Simulation summary

formula	system	method	result
adsorbate-free Si(001)-(2×1)	reaction NH3(g) → NH2* + H* (dissociative adsorption; NH2 goes to the Si atom and H to the Ge atom) at the two atoms of one dimer (bare Si and bare Ge), 2.36 nm² cell	r²SCAN+rVV10	zero-point vibrational energy (ZPVE) correction to the barrier height, measured from the adsorbed state -0.21 eV; ZPE correction to the apparent activation barrier, measured from the separated reactants -0.06 eV; zero-point energy correction to the adsorption energy before reaction 0.15 eV; ΔZPE of reaction (separated reactants → product) -0.01 eV
α-cristobalite SiO2(101) with 4.9 F per nm²	ligand transfer F* + SiCl3(CH3) → Cl* + SiFCl2(CH3), which hands Cl to a top Si atom (originally bonded to 3 O and 1 F), 1.63 nm² cell	r²SCAN+rVV10	ΔZPE of activation from the adsorbed state -0.01 eV; zero-point vibrational energy correction to the TS energy, with separated reactants as the zero of energy 0.00 eV; zero-point correction to the adsorption energy before reaction 0.01 eV; difference in zero-point vibrational energy between the separated products and the separated reactants -0.01 eV
hydrogen-passivated silicon (111) surface	reaction Si2H6(g) + H* → SiH3* + SiH4(g) (exchange with a surface group; the molecule's Si atom gives one of its own H atoms to the leaving group, and takes the surface's) at a surface Si atom, 1.15 nm² cell	r²SCAN+rVV10	zero-point vibrational energy (ZPVE) correction to the barrier height, measured from the adsorbed state -0.03 eV; ZPE correction to the apparent activation barrier, measured from the separated reactants -0.01 eV; zero-point energy correction to the adsorption energy before reaction 0.02 eV; zero-point vibrational contribution to the energy of reaction, from isolated reactants to isolated products -0.01 eV
hydrogen-passivated germanium (111) surface	reaction Si3H8(g) + H* → SiH3* + Si2H6(g) (exchange with a surface group; the two bonds swap partners) at a surface Ge atom, 1.25 nm² cell	r²SCAN+rVV10	zero-point vibrational energy (ZPVE) correction to the barrier height, measured from the adsorbed state -0.04 eV; ZPE correction to the apparent activation barrier, measured from the separated reactants -0.01 eV; zero-point energy correction to the adsorption energy before reaction 0.03 eV; zero-point vibrational contribution to the energy of reaction, from isolated reactants to isolated products 0.00 eV